DFT results

HSE06@PBE gives Cd1 O4 Sn3 (P4mm) a computed band gap of 0.94 eV. r²SCAN+rVV10 predicts that Fe2CoNi (Pmm2) (+3.6% shear strain between [001] and [010]) has a computed band gap of 0.00 eV.